Calculated properties

gas-phase dissociative electron attachment e⁻ + YCl2(OMe) → YCl(OMe)⁻ + Cl by PBE0-D3(BJ)//ωB97X-D3(BJ) (remark: not checked against measurements) → thermochemical threshold energy at 0 K 4.22 eV
indium gallium zinc oxide in R3m, #160, calcium on the indium site, ordered approximant, 1e20 defects/cc, each with charge -1, excl. free-carrier scattering, directional avg. by r2SCAN + T-matrix and Boltzmann transport (remark: this method missed its lab check on dopants that give free carriers; the real, disordered material conducts heat much less well) → lattice thermal conductivity at 300 K (with only the defect's mass change) 23.4 W/(m K)
indium gallium oxide (amorphous, 1 In per 2 Ga), Ga atom (bonded to 5 O; 2.04 Å from the defect) at an O vacancy (charge 0; the missing O was bonded to 1 In and 2 Ga; nearest metals Ga at 1.4 Å, Ga at 2.0 Å, In at 2.1 Å, Ga at 3.4 Å and Ga at 3.4 Å) by r²SCAN (remark: not checked against measurements; a learned potential made the glass; with the core hole its sign may differ) → initial-state Ga 1s binding-energy shift (relative to its element's mean in the defect-free film) 0.40 eV, initial-state Ga 1s binding-energy shift (relative to the same atom without the defect) 0.06 eV
reaction cyclo[CH₂CH₂CH₂CH₂CH]* → cyclo[CH₂CH₂CH₂CHCH]* + H* on Al-terminated Al₃Ta(110) by r2SCAN+rVV10//rev-vdW-DF2 (remark: not checked against measurements) → reaction energy (each species adsorbed separately) 0.81 eV
tetragonal P42/nmc ZrO₂ with Lu substituting 6.25% of the cation sites and charge-compensating vacancies on 1.56% of the O sites, in-plane lattice fixed to the polar phase's (001) plane at 0% biaxial strain, most stable orientation of this phase, one Zr₃₀Lu₂O₆₃ special quasirandom structure by r²SCAN (remark: not checked against measurements) → shortest edge of the pseudocubic cell 5.082 Å, middle edge of the pseudocubic cell 5.100 Å, longest edge of the pseudocubic cell 5.289 Å
clean silicon (001) 2×1 surface with one gallium atom just beneath the site, reaction BH3(g) → BH2* + H* (dissociative adsorption) at the two atoms of one dimer (bare Si and bare Si), 2.36 nm² surface cell by RPBE//r2SCAN+rVV10 (remark: r2SCAN+rVV10 missed its lab check on barriers) → activation barrier (from the adsorbed state) 0.10 eV, transition-state energy (relative to the separated reactants) -1.55 eV, reverse barrier 0.03 eV
H2S adsorbed on a free monolayer of WS2, coverage 0.72 per nm², intact by ωB97M-V//r2SCAN+rVV10 (remark: not checked against measurements) → adsorption energy (negative if bound) -0.19 eV
Ti-doped monoclinic ZrO₂ (P21/c) with 6.25% of cation sites substituted, in-plane lattice fixed to the polar phase's (001) plane at -3% biaxial strain, most stable orientation of this phase, one Zr₃₀Ti₂O₆₄ special quasirandom structure by r²SCAN (remark: not checked against measurements) → shortest edge of the pseudocubic cell 4.901 Å, middle edge of the pseudocubic cell 5.129 Å, longest edge of the pseudocubic cell 5.423 Å
Ir(111) surface with a 1/4 ML (2×2) oxygen overlayer in fcc hollow sites, Cl atom (in Cl2Si; bonded to Si, and to Ir of the surface) of reacted SiHCl3 (split into Cl2Si (on Ir and O), H (on O) and Cl (on Ir)), 0.98 nm⁻² coverage by r2SCAN ΔSCF on r2SCAN+rVV10 geometries (remark: not checked against measurements; other products may be lower) → core-level Cl 2p3/2 binding-energy shift (relative to Cl bonded to Si in gaseous SiHCl3, after adding the adsorbate-free surface's work function) -1.97 eV, initial-state part of the Cl 2p3/2 shift (relative to Cl bonded to Si in gaseous SiHCl3, after adding the adsorbate-free surface's work function) 1.06 eV, final-state (screening) part of the Cl 2p3/2 shift (relative to Cl bonded to Si in gaseous SiHCl3, after adding the adsorbate-free surface's work function) -3.03 eV
O vacancy filled by one H in amorphous In-Ga-Zn oxide, In:Ga:Zn atomic ratio 5:1:3, averaged over sites, EF = CBM, ½O₂ and ½H₂ references by HISS (remark: a learned potential made the glass; not checked against measurements; some of its traps are shallow in r2SCAN, and may ionise in a larger cell) → formation energy (charge -1) 4.95 eV
Si(110)-H surface, reaction Cl(g) + H* → HCl(g) (abstraction by a radical) at a surface Si atom, 1.25 nm² surface cell by rev-vdW-DF2//r2SCAN+rVV10 (remark: r2SCAN+rVV10 missed its lab check on barriers; no saddle was found) → overall barrier (largest rise from any state to a later one, desorption included) 0.24 eV
metal-ferroelectric-metal stack of (001)-oriented P4mm PbZr₀.₅Ti₀.₅O₃ and Cu(001) electrodes at zero bias, 17 cation planes thick, ending in PbO, ordered alloy, fcc Cu strained to fit the film, single domain by r2SCAN+rVV10 (remark: not checked against measurements; an interface reacted) → out-of-plane electric field in the film (negative if it opposes the polarization) -0.2 MV/cm
Cl + Se system (two neutral atoms in free space), lowest electronic state found, classical scattering, repulsive part of the potential, Cl projectile on a stationary Se target, lab-frame energy by scalar-relativistic r2SCAN (remark: not checked against measurements) → nuclear stopping cross section (at 145 eV) 234 eV Å², nuclear stopping cross section (at 435 eV) 411 eV Å², nuclear stopping cross section (at 1449 eV) 671 eV Å², nuclear stopping cross section (at 4347 eV) 966 eV Å²
P42/nmc-phase HfO₂ with 6.25% La and 6.25% Y cation substitution, compensated by vacancies on 3.12% of the O sites, no applied stress, one SQS realization with cell contents Hf₂₈La₂Y₂O₆₂ by HSE (remark: the same calculation in r2SCAN+rVV10 missed its lab check; the tetragonal cell is distorted, and is tetragonal only on average) → mean static permittivity (at fixed strain) 32.3, lowest principal static permittivity (at fixed strain) 21.9, middle principal static permittivity (at fixed strain) 34.4, highest principal static permittivity (at fixed strain) 40.5
hydroxylated m-ZrO₂(001), OH_br density = 7.5 nm⁻² (br = bridging), reaction O-H* + Zr(NMe2)4 → O-Zr(NMe2)3* + HNMe2 (first ligand exchange), 1.07 nm² surface cell by rev-vdW-DF2//r2SCAN+rVV10 (remark: not checked against measurements; crowded by its periodic images) → adsorption energy before reaction (negative if bound) -1.75 eV
zirconium monosilicide in Cmcm, #63, jump of one host Zr atom into a neighboring Zr vacancy, hop length 3.44 Å, hop vector (0, 0.29, -0.5) in units of the lattice vectors a, b, c by GGA-PBEsol (remark: not checked against measurements) → energy barrier 4.85 eV
hydroxylated wurtzite ZnO(0001) with 5.6 bridging OH/nm², reaction OH* + aniline → NHPh* + H2O (surface group's replacement), 1.08 nm² surface cell by transition-state theory on rev-vdW-DF2//r2SCAN+rVV10 (remark: not checked against measurements; a more strongly bound state lies off this path; the polar slab has an unscreened field; the product isn't quite the equation's; the products lie above the transition state) → log10 of the rate constant of crossing the barrier in s⁻¹ (from the adsorbed state, 100 °C) 9.1, log10 of the rate constant of crossing the barrier in s⁻¹ (from the adsorbed state, 200 °C) 9.7, log10 of the rate constant of crossing the barrier in s⁻¹ (from the adsorbed state, 300 °C) 10.2, log10 of the rate constant of crossing the barrier in s⁻¹ (from the adsorbed state, 400 °C) 10.5
substitutional Al on the Mo site in amorphous MoN, mean across local environments, one per site by RPBE on r2SCAN geometries (remark: not checked against measurements; a learned potential made the glass) → substitution energy (against bulk Al and bulk Mo) -0.25 eV
gas-phase reaction [Y(NEt2)3]2 → 2 Y(NEt2)3 by ωB97M(2)//PBE0-D3(BJ) (remark: not checked against measurements) → dissociation enthalpy at 298 K 221.6 kJ/mol
the gas-phase reaction SiH3(OiPr) → SiH2 + iPrOH by PBE0-D3(BJ) (remark: not checked against measurements) → reaction enthalpy at 298 K 316.8 kJ/mol, reaction entropy at 298 K and 1 bar 153 J/(mol K)
initially clean W(110) with 14.2 H atoms added per nm², recoil ejection of W from the surface, kick along the outward normal to the W atom, which has 10 W-W and 3 W-H bonds to the surface and lies 1.10 Å below the highest atom, 0.85 nm² cell at 0 K, one trajectory after a recoil of 11.39 eV by r2SCAN molecular dynamics → gain in potential energy (at 16.19 fs) 1.30 eV, gain in potential energy (at 31.59 fs) 2.96 eV, gain in potential energy (at 48.99 fs) 4.50 eV, gain in potential energy (at 69.98 fs) 6.36 eV, gain in potential energy (at 96.1 fs) 8.13 eV, gain in potential energy (at 129.1 fs) 9.26 eV
SiO2 on Si(001) (model 3), Si atom (bonded to 1 H at 1.47 Å and 3 O at 1.61 to 1.64 Å; 3.6 Å into the amorphous SiO2 from the interface) in a stack by r2SCAN ΔSCF on HSE06 geometries (remark: atoms' shifts narrowly missed their lab check; one small model of the interface; the frozen core made Si's shifts 12% too large in test molecules; includes this model's interface dipole) → core-level Si 2p binding-energy shift (relative to the mean line inside the Si) 3.75 eV
F-transfer step from adsorbed SiH₂F to the Mo(321) surface, SiH₂F* → SiH₂* + F* by harmonic transition-state theory on rev-vdW-DF2 (remark: this method missed its lab check on barriers) → log10 of the forward rate constant in s⁻¹ (200 °C) 6.1, log10 of the forward rate constant in s⁻¹ (300 °C) 7.3, log10 of the forward rate constant in s⁻¹ (400 °C) 8.2, log10 of the backward rate constant in s⁻¹ (300 °C, per site at unit coverages) 3.8
α-GeTe in R3m, interstitial Ar, in the growth that favours it most, with chemical potentials relative to the elements of 0 eV for Ar by r2SCAN+rVV10 with HSE06 band edges (remark: a lower state may be missing; the defect may not keep this charge in a larger cell; not checked against measurements) → formation energy with Fermi level at valence band top (charge +1) 3.05 eV
As + Mo system (two neutral atoms in free space), in the lowest electronic state located by scalar-relativistic r2SCAN → highest occupied orbital energy (0.7 Å apart) -3.62 eV, highest occupied orbital energy (0.8 Å apart) -3.61 eV, highest occupied orbital energy (0.9 Å apart) -3.60 eV, highest occupied orbital energy (1 Å apart) -3.64 eV, highest occupied orbital energy (1.1 Å apart) -3.72 eV, highest occupied orbital energy (1.2 Å apart) -3.00 eV
an isolated pair of neutral Re and Hg atoms, lowest electronic state found by scalar-relativistic r2SCAN → highest occupied orbital energy (0.45 Å apart) -3.40 eV, highest occupied orbital energy (0.5 Å apart) -3.87 eV, highest occupied orbital energy (0.6 Å apart) -4.37 eV, highest occupied orbital energy (0.7 Å apart) -4.92 eV, highest occupied orbital energy (0.8 Å apart) -4.77 eV, highest occupied orbital energy (0.9 Å apart) -4.78 eV
oxygen vacancy in amorphous In–Ga–Zn–O (In:Ga:Zn = 4:1:1), N = 174 atoms, sample 3 by r²SCAN (remark: a learned potential made the glass; not checked against measurements; the RPA puts such levels lower in energy; the neutral vacancy may ionise in a larger cell) → transition level below conduction band (+2/0, between each charge's most stable site) -0.50 eV
amorphous In-Ga-Zn oxide (In:Ga:Zn = 3:2:1), O atom (bonded to 1 In and 2 Ga; 3.80 Å from the defect) at interstitial H (charge +1; as a hydroxyl; nearest metals Ga at 2.4 Å, In at 2.6 Å, In at 2.9 Å, In at 2.9 Å and In at 3.1 Å) by r²SCAN (remark: such values missed their lab check; a learned potential made the glass; includes a lasting rearrangement of the glass; the sign means little, as η is near 1) → quadrupole coupling C_Q of ¹⁷O 5.80 MHz, field-gradient asymmetry η 0.92
clean Si(100)-p(2×2) surface with asymmetric dimers, surface Si atom (bonded to 3 Si, and to Mo of the adsorbate; 0.3 Å below the adsorbate-free surface's top heavy atom) beside reacted MoOCl4 (split into Cl2MoO (on Si) and 2 × Cl (on Si)), 0.85 nm⁻² coverage by HSE06 ΔSCF on r2SCAN+rVV10 geometries (remark: its lab check passed, but had no case like this; other products may be lower) → core-level Si 2p3/2 binding energy (from the vacuum level of the adsorbate-free surface, calibrated to one measured line) 104.50 eV, core-level Si 2p3/2 binding-energy shift (relative to the substrate's own line) 0.21 eV
α-quartz SiO2 in P3221, Re on Si's site, in its lowest form at each charge by HSE (remark: the supercell may bias an open shell's anisotropy; not checked against measurements) → slope of the formation energy with tensile biaxial strain in the (001) plane (charge 0) -11 meV/%, slope of the formation energy with tensile strain under uniaxial stress along [100] (charge 0, minimum over orientations) -29 meV/%, slope of the formation energy with tensile strain under uniaxial stress along [100] (charge 0, maximum over orientations) 9 meV/%
gas-phase reaction ZnMe(dmp) → ZnMe + dmp, dmp: 3-dimethylaminopropyl by PBE0-D3(BJ) (remark: not checked against measurements) → bond dissociation enthalpy at 298 K 309.2 kJ/mol, reaction entropy at 298 K and 1 bar 186 J/(mol K)
clean GaN(10-10), reaction AsH3(g) → AsH2* + H* (dissociative adsorption; AsH2 goes to the Ga atom and H to the N atom) at two bonded surface atoms (bare Ga and bare N), 1.32 nm² cell by r2SCAN+rVV10 → zero-point correction to the activation barrier (from the adsorbed state) -0.12 eV, zero-point correction to the transition-state energy (relative to the separated reactants) -0.05 eV, zero-point correction to the adsorption energy before reaction 0.07 eV, zero-point correction to the reaction energy (from the separated reactants to the product) 0.15 eV